Q: What does TM give for a neutral interstitial H atom in rhombohedral HfZrTi3N5 (space group R3m, no. 160) (40 atoms per supercell, pure elements as reference) (remark: doubtful: it includes the strain energy of another functional's geometry)?
A: The formation energy is 1.55 eV.